amorphous SiO$_2$ slab bearing 4.1 OH per square nanometer of surface, band of the rock of CH3 bonded to Si (mixed with the antisymmetric Si-C stretch of CH3 bonded to Si; the 3rd highest in wavenumber of 3 such; one mode per cell) at the reacting site after the step O-H* + SiMe3Cl → O-SiMe2Cl* + CH4, simulation cell of 1.5 nm² / PBEsol (remark: not checked against measurements; one small patch, and a learned potential made the glass; the product may have lower forms; rough, from few k-points) / integrated IR absorption intensity per cell, summed over both in-plane polarisations 29 km/mol
otherwise H-covered Si(001)-2×1, band of the Ge-H stretch of GeH2 bonded to two Si (the higher in wavenumber of 2 such; one mode per cell) at the reacting site before the step Cl* + H* → HCl(g) (with one atom from each of two neighbouring top atoms that aren't dimerised (GeH-Cl and GeH-H); each site atom also has an outer H), 2.4 nm² cell / PBEsol (remark: not checked against measurements; rough, from few k-points) / integrated IR absorption intensity per cell, summed over both in-plane polarisations 3.8 km/mol